DFT results

DFT (LDA) run on titanium niobium carbide Ti3Nb2C4 in C2/m, No. 12, (001)-oriented surface, t_film = 13.1 Å finished: work function Φ = 3.19 eV
DFT-HSE06 run on B1 ScAs(001), t_film = 10.8 Å finished: work function Φ = 4.22 eV
DFT-HSE06 run on Ni-Sn compound NiSn4 in P4/nbm, No. 125, (100)-oriented surface, t_film = 9.4 Å finished: work function Φ = 4.35 eV
DFT-PBEsol run on Ca-Pd compound Ca3Pd2 in P4/mbm, No. 127, (100)-oriented surface, t_film = 15.4 Å finished: work function Φ = 3.04 eV
TASK run on ytterbium boride YbB12 in Fm-3m, No. 225, (001)-oriented surface, t_film = 3.7 Å (remark: doubtful) finished: work function Φ = 5.99 eV; vs lab value: YbB12 (phase not stated): work function = 4.2 eV (compact sample, effective value at 1900 K, thermionic emission)
DFT-PBEsol run on scandium zirconium oxide Sc2ZrO in P63/mmc, No. 194, (10-10)-oriented surface, t_film = 8.2 Å finished: work function Φ = 3.03 eV
DFT-HSE06 run on Ta2W3Si10 in C2/m, (100) surface, 12.5 Å film finished: work function Φ = 4.63 eV
DFT-r2SCAN run on CaFeC, (100) film, about 12 Å thick (on the ordered crystal's own axes) finished: work function Φ = 3.37 eV
DFT-PBEsol run on SrY4Rh5 in P4/mmm, (110) surface, 7.2 Å film finished: work function Φ = 3.63 eV
DFT-PBEsol run on SrCaAu2Sn2 in P-3m1, (11-20) surface, 9.6 Å film finished: work function Φ = 3.90 eV
DFT-PBEsol run on yttrium zirconium germanide YZrGe in I4/mmm, No. 139, (100)-oriented surface, t_film = 8.2 Å finished: work function Φ = 3.41 eV
mBEEF run on NbWMo4 in Cmm2, (100) surface, 6.3 Å film finished: work function Φ = 3.80 eV
DFT-HSE06 run on sodium nickel oxide NaNiO2 in Pmmn, No. 59, (010)-oriented surface, t_film = 11.3 Å finished: work function Φ = 4.72 eV
DFT-HSE06 run on Hf-Nb-Sn compound HfNbSn in I4/mmm, No. 139, (100)-oriented surface, t_film = 4.0 Å finished: work function Φ = 4.07 eV
DFT-r2SCAN run on Ti-Mn-Ir compound Ti4MnIr in P4/mmm, No. 123, (110)-oriented surface, t_film = 8.5 Å (remark: doubtful) finished: work function Φ = 4.32 eV
DFT-HSE06 run on strontium ruthenium iron germanide SrRuFeGe2 in I-4m2, No. 119, (100)-oriented surface, t_film = 8.2 Å finished: work function Φ = 3.88 eV
r²SCAN+SOC run on scandium platinum aluminum germanide Sc2Pt4AlGe in Amm2, No. 38, (010)-oriented surface, t_film = 8.8 Å finished: work function Φ = 4.06 eV
GAM run on lanthanum zinc silicide LaZnSi in P-6m2, No. 187, (11-20)-oriented surface, t_film = 4.2 Å finished: work function Φ = 3.21 eV
DFT-r2SCAN run on PaO2 in Fm-3m, (110) surface, 7.6 Å film finished: work function Φ = 2.20 eV
DFT (LDA) run on Ti3V, (110) film, about 11 Å thick finished: work function Φ = 3.61 eV
BEEF-vdW run on titanium ruthenium cobalt silicide Ti2RuCoSi2 in Pmn21, No. 31, (100)-oriented surface, t_film = 3.8 Å finished: work function Φ = 4.25 eV
DFT (LDA) run on Sc4C2F3 in P-3m1, sheet, 2 layers finished: work function Φ = 4.22 eV
DFT-HSE06 run on Cr-Pd-Au compound CrPd2Au6 in C2/m, No. 12, (100)-oriented surface, t_film = 11.5 Å (remark: not the ground state) finished: work function Φ = 4.83 eV
DFT-HSE06 run on Mn-Ir compound Mn3Ir in Pm-3m, No. 221, (111)-oriented surface, t_film = 8.2 Å (remark: doubtful: the run may have ended in a false, metastable or unconverged electronic or spin state) finished: work function Φ = 5.06 eV
PBEsol+D3(BJ) run on Mg2Ga in P-62m, (10-10) surface, 4.7 Å film (remark: doubtful) finished: work function Φ = 4.07 eV
SOGGA run on Sc-Cr-Ga compound ScCr2Ga4 in I4/mmm, No. 139, (101)-oriented surface, t_film = 11.8 Å (remark: doubtful) finished: work function Φ = 4.63 eV
N12 run on Mo2NbSe4Te2 in Cm, No. 8, isolated sheet, layer count 1 finished: work function Φ = 4.76 eV
HSE12s run on tungsten oxide WO2 in Fm-3m, No. 225, (110)-oriented surface, t_film = 13.8 Å finished: work function Φ = 4.52 eV; vs lab value: WO2 (P21/c): work function = 4.95 eV
HISS run on Y-Cu-In compound Y4CuIn in P21/m, No. 11, (110)-oriented surface, t_film = 8.3 Å (remark: doubtful: the cells may differ in a second way, such as a distortion that only some of them made, so their differences needn't come from the stated change) finished: work function Φ = 3.31 eV
vdW-DF2 run on barium copper bismuth arsenide BaCuBiAs in P4/nmm, No. 129, (100)-oriented surface, t_film = 8.7 Å finished: work function Φ = 3.98 eV
r²SCAN+D3(BJ)-ATM run on titanium indium nitride Ti6In2N in P-3m1, No. 164, (10-10)-oriented surface, t_film = 20.4 Å finished: work function Φ = 4.23 eV
DFT-HSE06 run on Ru-Rh compound RuRh4 in R-3m, No. 166, (10-11)-oriented surface, t_film = 6.9 Å finished: work function Φ = 4.55 eV